Computed values

crystal & case & method & remark & log10 of the net rate per site in s⁻¹, ignoring competing reactions (150 °C) & log10 of the net rate per site in s⁻¹, ignoring competing reactions (250 °C) & log10 of the net rate per site in s⁻¹, ignoring competing reactions (350 °C) \\
\hline
amorphous SiO$_{2}$ surface bearing 4.1 OH groups per nm² & reaction O-H* + Ru(tmm)(CO)3 → O-Ru(CO)3(tmm·H)* (Ru(tmm)(CO)3 = tricarbonyl(trimethylenemethane)ruthenium) at a full inhibitor layer of (tert-butyl)(dimethylamino)dimethylsilane (bound by SiMe2(tBu)(NMe2) + H* → SiC6H15* + C2H7N; 2.1 per nm²), surface cell area 1.45 nm², p = 10 Pa & transition-state theory on ωB97M-V//r2SCAN+rVV10 & not checked against measurements; from a constrained structure, not a true saddle; one patch of a glass that a learned potential made; the product can fall back, so it assumes a further step that takes 1 s; the slab has a lower form; with estimated vibrations & -15.8 & -15.5 & -15.3 \\